GaInO4Zn (space group No. 10), O(i) center, Ga and Zn ordered in rows, charge +1, spin 1/2, about Cs symmetry, nucleus: In with 6 O at 2.16 to 2.24 Å, 4.64 Å from the atom with the most spin
functional: HSE
remark: the state is in doubt; the isotropic part lacks core polarization
isotropic ¹¹⁵In hyperfine coupling a: -10.3 MHz
axial ¹¹⁵In hyperfine coupling b (A∥ = a + 2b): 0.20 MHz

bixbyite In2O3, (Vac(O)–Vac(In)) defect complex, charge 0, spin 1/2, on the In site with 6 O at a mean 2.19 Å, about C1 symmetry, nucleus: In with 6 O at 2.05 to 2.28 Å, 2.28 Å from the atom with the most spin
functional: HSE
remark: this charge is never the stable one; the isotropic part lacks core polarization
isotropic ¹¹⁵In hyperfine coupling a: -54.0 MHz
axial ¹¹⁵In hyperfine coupling b (A∥ = a + 2b): -2.12 MHz

Si-I, (O(i)–In(Si)) defect complex, charge 0, spin 1/2, about Cs symmetry, nucleus: In with 4 Si at 2.51 to 2.65 Å, part of the defect, 2.65 Å from the atom with the most spin
functional: HSE
remark: the isotropic part lacks core polarization
isotropic ¹¹⁵In hyperfine coupling a: -174 MHz
axial ¹¹⁵In hyperfine coupling b (A∥ = a + 2b): 95.0 MHz

zincblende InP (space group No. 216), P(i) center, charge 0, spin 1/2, about Cs symmetry, nucleus: In with 5 P at 2.53 to 2.93 Å, 2.93 Å from the atom with the most spin, mean of 2 alike
functional: PBEsol on HSE06 geometries
remark: the isotropic part lacks core polarization
isotropic ¹¹⁵In hyperfine coupling a: 10.5 MHz
axial ¹¹⁵In hyperfine coupling b (A∥ = a + 2b): -3.76 MHz